DFT results

compound; case; theory; remark; charge state stable throughout the band gap of amorphous InGaZnO4 [e]
Sn on Ga's site near the interface of amorphous SiO2 on amorphous InGaZnO4 (model 2); 4.8 Å into the amorphous InGaZnO4 from interface 1, at a site bonded to 5 O; HSE06; "one site in one model; shallow levels aren't counted"; 1